Calculated properties

We ran r2SCAN on Si3Ge with an a-P2O5 overlayer (remark: a learned potential made the glass; this method failed its lab check) and found that its dielectric film density is 1.923 g/cc and its electronic contribution to the insulator's dielectric constant is 1.993.